HSE06 + spin-orbit coupling gives tetragonal Ga3 Ru1 (space group P4_2/mnm) a ni at 600 K of 3.8e+16 cm⁻³ and a ni at 900 K of 1.2e+18 cm⁻³. r2SCAN + spin-orbit coupling predicts that Zr2Ni2GaBi (space group I-42d) (remark: The undoped crystal's own electrons and holes change the coefficient by 10 μV/K or more up to 10¹⁹ per cm³ at 600 K and up to 10²⁰ at 900 K, and the second set's often at heavier doping and lower temperature too. Those values, of which some even have their sign reversed, hang on the gap, and on giving electrons and holes the same relaxation time. HSE06 gives these bands a gap of 0.60 eV) has a ni at 300 K of 4.4e+14 cm⁻³, a ni at 600 K of 6.2e+17 cm⁻³ and a ni at 900 K of 9.6e+18 cm⁻³. r2SCAN + spin-orbit coupling gives CsCl-type IrGa (space group Pm-3m) (remark: The undoped crystal's own electrons and holes change the coefficient by 10 μV/K or more up to 10²¹ per cm³ at 300 K, up to 10²¹ at 600 K and up to 10²¹ at 900 K, and the second set's often at heavier doping and lower temperature too. Those values, of which some even have their sign reversed, hang on the overlap, and on giving electrons and holes the same relaxation time) a ni at 300 K of 2.1e+21 cm⁻³, a ni at 600 K of 2.2e+21 cm⁻³ and a ni at 900 K of 2.4e+21 cm⁻³. r2SCAN + spin-orbit coupling predicts that YSiTe3 (space group P-31m) (remark: The undoped crystal's own electrons and holes change the coefficient by 10 μV/K or more up to 10¹⁸ per cm³ at 900 K, and the second set's often at heavier doping and lower temperature too. Those values hang on the gap, and on giving electrons and holes the same relaxation time. r2SCAN usually makes a gap too narrow. HSE06 gives these bands a gap of 1.21 eV) has a ni at 600 K of 1.5e+16 cm⁻³ and a ni at 900 K of 6e+17 cm⁻³. r2SCAN + spin-orbit coupling predicts that orthorhombic Mg1 O3 Sn2 (space group Pnma) has a ni at 600 K of 2.9e+14 cm⁻³ and a ni at 900 K of 3.5e+16 cm⁻³. HSE06 + spin-orbit coupling predicts that BeCdSi2As4 (space group I-4) has a ni at 900 K of 2.4e+15 cm⁻³. r2SCAN + spin-orbit coupling gives Cu4SiP8 (space group I41/a) (remark: The undoped crystal's own electrons and holes change the coefficient by 10 μV/K or more up to 10¹⁸ per cm³ at 900 K, and the second set's often at heavier doping and lower temperature too. Those values hang on the gap, and on giving electrons and holes the same relaxation time. r2SCAN usually makes a gap too narrow. HSE06 gives these bands a gap of 1.91 eV) a ni at 900 K of 6.4e+16 cm⁻³. r2SCAN + spin-orbit coupling predicts that tetragonal Al2 S1 Si1 (space group I-42d) has a ni at 900 K of 2.8e+16 cm⁻³. HSE06 + spin-orbit coupling gives monoclinic As3 Cd2 P1 Si2 (space group C2) a ni at 900 K of 7.8e+14 cm⁻³. r2SCAN + spin-orbit coupling gives orthorhombic Ge1 O1 Sr3 (space group Imma) (remark: The undoped crystal's own electrons and holes change the coefficient by 10 μV/K or more up to 10¹⁸ per cm³ at 600 K and up to 10¹⁹ at 900 K, and the second set's often at heavier doping and lower temperature too. Those values hang on the gap, and on giving electrons and holes the same relaxation time. r2SCAN usually makes a gap too narrow. HSE06 gives these bands a gap of 0.56 eV) a ni at 300 K of 1.6e+15 cm⁻³, a ni at 600 K of 3.2e+17 cm⁻³ and a ni at 900 K of 2.9e+18 cm⁻³. HSE06 + spin-orbit coupling gives rhombohedral antimony telluride (space group R-3m) a ni at 300 K of 2.4e+17 cm⁻³, a ni at 600 K of 2.7e+18 cm⁻³ and a ni at 900 K of 1.2e+19 cm⁻³. r2SCAN + spin-orbit coupling predicts that B6C (space group R-3m) (remark: The undoped crystal's own electrons and holes change the coefficient by 10 μV/K or more up to 10²¹ per cm³ at 300 K, up to 10²¹ at 600 K and up to 10²¹ at 900 K, and the second set's often at heavier doping and lower temperature too. Those values hang on the overlap, and on giving electrons and holes the same relaxation time. r2SCAN can close a real gap) has a ni at 300 K of 3.7e+20 cm⁻³, a ni at 600 K of 4.7e+20 cm⁻³ and a ni at 900 K of 5.9e+20 cm⁻³. HSE06 + spin-orbit coupling predicts that Ba2GaSnP (space group P21/m) has a ni at 300 K of 1.4e+17 cm⁻³, a ni at 600 K of 4.7e+18 cm⁻³ and a ni at 900 K of 2e+19 cm⁻³. r2SCAN + spin-orbit coupling predicts that 3C-SiC (space group F-43m) has a ni at 900 K of 3.6e+15 cm⁻³. HSE06 + spin-orbit coupling predicts that triclinic Ba2 S1 Se3 (space group P1) has a ni at 900 K of 8.3e+15 cm⁻³. r2SCAN + spin-orbit coupling predicts that tetragonal Ag1 Se2 Tb1 (space group I4_1md) (remark: The undoped crystal's own electrons and holes change the coefficient by 10 μV/K or more up to 10¹⁸ per cm³ at 900 K, and the second set's often at heavier doping and lower temperature too. Those values hang on the gap, and on giving electrons and holes the same relaxation time. r2SCAN usually makes a gap too narrow. In the DFT code and without spin-orbit coupling, HSE06 gives these bands a gap of 1.43 eV) has a ni at 600 K of 3e+15 cm⁻³ and a ni at 900 K of 1.5e+17 cm⁻³. r2SCAN + spin-orbit coupling predicts that monoclinic As1 Sb1 Se3 (space group P2_1/m) (remark: The undoped crystal's own electrons and holes change the coefficient by 10 μV/K or more up to 10¹⁹ per cm³ at 600 K and up to 10²⁰ at 900 K, and the second set's often at heavier doping and lower temperature too. Those values, of which some even have their sign reversed, hang on the gap, and on giving electrons and holes the same relaxation time. r2SCAN usually makes a gap too narrow. HSE06 gives these bands a gap of 0.54 eV) has a ni at 300 K of 3.7e+16 cm⁻³, a ni at 600 K of 3.7e+18 cm⁻³ and a ni at 900 K of 2.7e+19 cm⁻³. r2SCAN + spin-orbit coupling predicts that alpha-platinum dioxide (space group P-3m1) has a ni at 900 K of 2.9e+16 cm⁻³. r2SCAN + spin-orbit coupling predicts that chalcopyrite cadmium silicon arsenide has a ni at 600 K of 2.4e+14 cm⁻³ and a ni at 900 K of 2.1e+16 cm⁻³. r2SCAN + spin-orbit coupling gives cesium tin(IV) iodide double perovskite (remark: The undoped crystal's own electrons and holes change the coefficient by 10 μV/K or more up to 10¹⁸ per cm³ at 300 K, up to 10¹⁹ at 600 K and up to 10²⁰ at 900 K, and the second set's often at heavier doping and lower temperature too. Those values, of which some even have their sign reversed, hang on the gap, and on giving electrons and holes the same relaxation time. r2SCAN usually makes a gap too narrow. HSE06 gives these bands a gap of 0.64 eV) a ni at 300 K of 2.1e+17 cm⁻³, a ni at 600 K of 4.9e+18 cm⁻³ and a ni at 900 K of 2e+19 cm⁻³. r2SCAN + spin-orbit coupling gives hexagonal O1 Sb2 Sr2 Zn2 (space group P6_3/mmc) (remark: The undoped crystal's own electrons and holes change the coefficient by 10 μV/K or more up to 10¹⁸ per cm³ at 900 K, and the second set's often at heavier doping and lower temperature too. Those values hang on the gap, and on giving electrons and holes the same relaxation time. r2SCAN usually makes a gap too narrow. HSE06 gives these bands a gap of 0.94 eV) a ni at 600 K of 2.5e+16 cm⁻³ and a ni at 900 K of 5.2e+17 cm⁻³. r2SCAN + spin-orbit coupling gives YPSe3S (space group P-1) a ni at 900 K of 4.5e+15 cm⁻³. HSE06 + spin-orbit coupling gives monoclinic cobalt diantimonide (space group P2_1/c) a ni at 300 K of 1.9e+20 cm⁻³, a ni at 600 K of 2.5e+20 cm⁻³ and a ni at 900 K of 3.3e+20 cm⁻³. r2SCAN + spin-orbit coupling predicts that rhombohedral Cd4 Hg1 S5 (space group R3m) (remark: The undoped crystal's own electrons and holes change the coefficient by 10 μV/K or more up to 10¹⁸ per cm³ at 900 K, and the second set's often at heavier doping and lower temperature too. Those values hang on the gap, and on giving electrons and holes the same relaxation time. r2SCAN usually makes a gap too narrow. HSE06 gives these bands a gap of 1.54 eV) has a ni at 600 K of 2.6e+15 cm⁻³ and a ni at 900 K of 1e+17 cm⁻³. r2SCAN + spin-orbit coupling gives tetragonal As1 Ga1 Pd5 (space group P4/mmm) (remark: The undoped crystal's own electrons and holes change the coefficient by 10 μV/K or more up to 10²⁰ per cm³ at 300 K, up to 10²¹ at 600 K and up to 10²¹ at 900 K, and the second set's often at heavier doping and lower temperature too. Those values hang on the overlap, and on giving electrons and holes the same relaxation time. r2SCAN can close a real gap) a ni at 300 K of 1.5e+21 cm⁻³, a ni at 600 K of 1.6e+21 cm⁻³ and a ni at 900 K of 1.6e+21 cm⁻³. HSE06 + spin-orbit coupling gives monoclinic As4 Ba2 Ca1 Ga2 (space group C2/m) a ni at 300 K of 1.1e+15 cm⁻³, a ni at 600 K of 5.5e+17 cm⁻³ and a ni at 900 K of 5.9e+18 cm⁻³. r2SCAN + spin-orbit coupling predicts that trigonal Hg5 S4 Se1 (space group P3m1) (remark: The undoped crystal's own electrons and holes change the coefficient by 10 μV/K or more up to 10¹⁹ per cm³ at 300 K, up to 10²⁰ at 600 K and up to 10²⁰ at 900 K, and the second set's often at heavier doping and lower temperature too. Those values, of which some even have their sign reversed, hang on the overlap, and on giving electrons and holes the same relaxation time. r2SCAN can close a real gap. HSE06 gives these bands a gap of 0.06 eV) has a ni at 300 K of 3.9e+18 cm⁻³, a ni at 600 K of 1.1e+19 cm⁻³ and a ni at 900 K of 2.1e+19 cm⁻³. r2SCAN + spin-orbit coupling predicts that Cu2CdIn2Se5 (space group Cm) (remark: The undoped crystal's own electrons and holes change the coefficient by 10 μV/K or more up to 10¹⁹ per cm³ at 300 K, up to 10²⁰ at 600 K and up to 10²⁰ at 900 K, and the second set's often at heavier doping and lower temperature too. Those values, of which some even have their sign reversed, hang on the gap, and on giving electrons and holes the same relaxation time. r2SCAN can close a real gap. HSE06 gives these bands a gap of 0.58 eV) has a ni at 300 K of 2.1e+18 cm⁻³, a ni at 600 K of 7.2e+18 cm⁻³ and a ni at 900 K of 1.6e+19 cm⁻³. r2SCAN + spin-orbit coupling predicts that orthorhombic Al2 Ba1 Si2 (space group Pnma) (remark: The undoped crystal's own electrons and holes change the coefficient by 10 μV/K or more up to 10²⁰ per cm³ at 300 K, up to 10²⁰ at 600 K and up to 10²¹ at 900 K, and the second set's often at heavier doping and lower temperature too. Those values, of which some even have their sign reversed, hang on the overlap, and on giving electrons and holes the same relaxation time. r2SCAN can close a real gap. HSE06 gives these bands no gap) has a ni at 300 K of 9.9e+19 cm⁻³, a ni at 600 K of 1.3e+20 cm⁻³ and a ni at 900 K of 1.8e+20 cm⁻³. HSE06 + spin-orbit coupling predicts that cubic Cu1 F6 Nb1 (space group Fm-3m) (remark: The electrons are so heavy that they may hop rather than move in bands, which the calculation assumes) has a ni at 900 K of 5.4e+16 cm⁻³. r2SCAN + spin-orbit coupling predicts that Mg6Sn2Si (space group Immm) (remark: The undoped crystal's own electrons and holes change the coefficient by 10 μV/K or more up to 10¹⁸ per cm³ at 300 K, up to 10¹⁹ at 600 K and up to 10²⁰ at 900 K, and the second set's often at heavier doping and lower temperature too. Those values, of which some even have their sign reversed, hang on the gap, and on giving electrons and holes the same relaxation time. r2SCAN usually makes a gap too narrow. HSE06 gives these bands a gap of 0.26 eV) has a ni at 300 K of 1.9e+17 cm⁻³, a ni at 600 K of 5.7e+18 cm⁻³ and a ni at 900 K of 2.5e+19 cm⁻³. r2SCAN + spin-orbit coupling predicts that orthorhombic Cd1 Hg3 Se4 (space group Pmn2_1) (remark: The undoped crystal's own electrons and holes change the coefficient by 10 μV/K or more up to 10¹⁹ per cm³ at 300 K, up to 10²⁰ at 600 K and up to 10²⁰ at 900 K, and the second set's often at heavier doping and lower temperature too. Those values, of which some even have their sign reversed, hang on the gap, and on giving electrons and holes the same relaxation time. r2SCAN can close a real gap. HSE06 gives these bands a gap of 0.21 eV) has a ni at 300 K of 1.3e+18 cm⁻³, a ni at 600 K of 4.7e+18 cm⁻³ and a ni at 900 K of 1.1e+19 cm⁻³.